Q: What does DFT (r2SCAN) give for Ti$_{2}$CGe MAX phase (biaxially strained by +1% in the (10$\bar{1}$0) plane)?
A: The DOS near E$_{F}$ (about ±0.2 eV) is 0.398 states/eV per atom, the strain energy per atom is 2.938 meV/atom and the mean in-plane stress (negative in compression) is 3.437 GPa.

Task: estimate the DFT (r2SCAN) result for AlB$_{4}$N$_{5}$ [Imm2] (remark: without LO-TO splitting).
Answer: maximum zone-center phonon frequency (no LO-TO splitting) 1163 cm-1